First-principles data

PBEsol predicts that monoclinic ordered FeAsSb0.25P0.75 (Cm) has a mixing energy relative to FeAsP and FeAsSb in the P2/m structure of -6.006 meV per atom.